r²SCAN+rVV10 predicts that a random alloy of Sn0.762Mo0.238S2 (P-3m1) has an E_f of -0.53 eV atom⁻¹. r²SCAN gives an isolated Cr impurity in cubic SrNbO3 (remark: it replaces Nb; with a chemical potential of -0.12 eV for the replaced atom) a solution energy referenced to the solute's elemental chemical potential of 0.14 eV. r²SCAN with HSE06 band edges gives the Ba_{K} defect in KGaH4 (potassium gallium hydride) (Pnma) (in equilibrium with the phases into which the crystal would decompose) a formation energy (charge +1, Fermi level at VBM) of -3.49 eV, a formation energy (charge 0, Fermi level at VBM) of 1.68 eV, a formation energy (charge -1, Fermi level at VBM) of 6.38 eV, a formation energy (charge -2, Fermi level at VBM) of 12.76 eV and a formation energy (charge -3, Fermi level at VBM) of 18.53 eV. HSE06 predicts that a half-Heusler TmNiBi(100) slab (top layer Ni, then TmBi, from the bulk band edges) (remark: 4f levels left out) has an ionisation energy of 3.63 eV. r²SCAN predicts that the (110) surface of Ru2MnAl intermetallic (Fm-3m) (top layer Ru2MnAl, then Ru2MnAl) has a γ_surf of 2.64 J/m^2. HSE06 predicts that B_{Ga}–Sn_{Ga} in zinc blende GaAs (F-43m) has a binding energy (EF at the VBM, isolated defects minus complex) of 0.03 eV, a binding energy (EF at midgap, isolated defects minus complex) of 0.03 eV, a binding energy (EF at the CBM, isolated defects minus complex) of 0.03 eV and a binding energy (neutral defects, isolated defects minus complex) of 0.03 eV. HSE06 gives the V_{Ti} defect in Ti2RhIrAs2 (titanium rhodium iridium arsenide) (Pm) (site 1a at 0 0 0) (remark: further charges may be stable) a transition level ε(+/2+) measured from the VBM of 0.38 eV, a transition level ε(+/2+) measured down from the CBM of 1.34 eV, a transition level ε(0/+) measured from the VBM of 0.47 eV, a transition level ε(0/+) measured down from the CBM of 1.25 eV, a transition level ε(-/0) measured from the VBM of 0.53 eV and a transition level ε(-/0) measured down from the CBM of 1.20 eV. r²SCAN gives TaVO5 (P4/n) an E above hull of 26 meV per atom, a cohesive energy (E_coh) of 6.64 eV atom⁻¹, a density of 5.70 g/cm^3 and a SOC-corrected formation energy of -2.805 eV atom⁻¹.